First-principles data

* Mo1 N2 Zr1 in P-6m2, #187: PBE formation energy from the elements -0.86 eV/atom
* ε-hafnium dihydride: LDA N(E) within ~0.2 eV of EF 0.167 states/eV per atom, mean Fermi velocity ⟨vF⟩ 5.031 10⁵ m/s, directionally averaged bare plasma frequency 4.033 eV, intraband plasma energy for polarisation parallel to the basal plane 3.993 eV, intraband plasma frequency ωp (E ∥ c) 4.112 eV, direction-averaged ρλ 18.80 10⁻¹⁶ Ω m²
* C1 Hf2 N2 V1 in P3m1, #156: PBE N(E) within ~0.2 eV of EF 0.377 states/eV per atom
* C1 Hf2 N1 in P-6m2, #187: PBEsol formation energy from the elements -1.31 eV/atom